First-principles data

Task: estimate the r2SCAN meta-GGA result for Mg6La4LiAg [Fmm2].
Answer: mean atomic volume 27.4 Å³/atom

Q: What does DFT (PBEsol) give for La2W4SiGe3C2 [I4mm] (+1.6% uniaxial strain along [110])?
A: The mean atomic volume is 16.6 Å³/atom.